Calculated properties

Task: estimate the r2SCAN molecular dynamics result for the recoil ejection of O from the surface of (0001)-oriented ruthenium with 4.0 × 10¹⁴ oxygen atoms/cm² added to its bare surface (0.76 nm² slab at 0 K, outermost O launched along the outward normal, 3 bonds to substrate Ru) (remark: not checked against measurements).
Answer: estimated outward kinetic energy of the ejected O atom after a recoil of 6.472 eV 0.19 eV and estimated outward kinetic energy of the ejected O atom after a recoil of 8.888 eV 2.65 eV

Task: estimate the r2SCAN molecular dynamics result for the recoil ejection of O from the surface of bare α-MoO3(010) (oxygen at the very top of the slab, attached through 1 O–Mo bond, recoiling perpendicularly outward, 0 K, 1.29 nm² cell) (remark: not checked against measurements).
Answer: estimated outward kinetic energy of the ejected O atom after a recoil of 7.439 eV 0.25 eV and estimated outward kinetic energy of the ejected O atom after a recoil of 9.837 eV 2.76 eV

Task: estimate the r2SCAN molecular dynamics result for the recoil ejection of O from the surface of SiO2 in the α-cristobalite phase with 4.9 F atoms per nm² on its (101) facet (kick 25° from the outward normal at a random open azimuth to the O atom, which has 2 O-Si bonds to the surface and lies 1.42 Å below the highest atom, 1.63 nm² cell at 0 K) (remark: not checked against measurements).
Answer: estimated outward kinetic energy of the ejected O atom after a recoil of 14.03 eV 1.13 eV and estimated outward kinetic energy of the ejected O atom after a recoil of 15.01 eV 2.45 eV